tetragonal Sr5Ga [P4/mmm] by MACE-MPA-0 (machine-learned potential) -> shear modulus (Hill average) 10.41 GPa, Young's modulus (Hill average) 26.33 GPa, elastic constant C11 38.96 GPa, elastic constant C12 5.22 GPa, elastic constant C13 13.04 GPa, elastic constant C33 27.96 GPa
hexagonal CdTi4SnC2 [P-6m2] by PET-OMat-S (machine-learned potential) -> shear modulus (Hill average) 70.28 GPa, Young's modulus (Hill average) 176.5 GPa, elastic constant C11 241.7 GPa, elastic constant C12 74.47 GPa, elastic constant C13 56.33 GPa, elastic constant C33 227.8 GPa